Simulation summary

Q: What does r2SCAN+D4 give for CdSrCs2Cl6 [Fm-3m] (+1.6% (110) biaxial strain, out-of-plane dimension fixed) (remark: without LO-TO splitting)?
A: The highest phonon wavenumber at q = 0 (without LO–TO splitting) is 273 cm^-1.

Q: What does r2SCAN give for ZrNbF6 [Fm-3m] (on the lattice of TiNbF6) (remark: without LO-TO splitting)?
A: The highest phonon wavenumber at q = 0 (without LO–TO splitting) is 651 cm^-1.